Calculations on W3V2N5 (P-6m2) with DFT-LDA yield a calculated band gap of 0.00 eV.
Calculations on zinc-blende GeC (F-43m) with r²SCAN yield a ρ of 5.899 g/cc, an average distance from each atom to its closest neighbor of 1.978 Å, a unit-cell parameter a of 4.568 Å and a mean nearest-neighbour (NN) distance of germanium for a coordination number of 4 of 1.978 Å.
With GGA-PBEsol, we obtain for In2LaNaCl6 (R3) (remark: doubtful) a directionally averaged hole effective mass (harmonic mean) of 4.275 mₑ.
With r²SCAN, we obtain for ScYCTe (P-6m2) (lattice fixed to that of YScCSe) a resistivity ρ at 300 K of 38.2 μΩ·cm.
With GGA-PBEsol, we obtain for HfZr2SnC4 (P3m1) a lowest zone-center optical phonon frequency (negative if imaginary) of 60.82 1/cm.
Calculations on ScLi2RbAs2 (P-3m1) with rSCAN yield a calculated band gap of 1.06 eV.
Calculations on Ca4GeS5 (I4) (at 2 gigapascals) with r²SCAN yield a static ε_r of 26.5.
Calculations on B1 strontium oxide with GGA-PBEsol yield a unit-cell parameter a of 5.122 Å, a ρ of 5.121 g/cc and an average distance from each atom to its closest neighbor of 2.561 Å. Experiment gives it a = 5.14 Å and a density of 5.05 g/cm³ (cubic).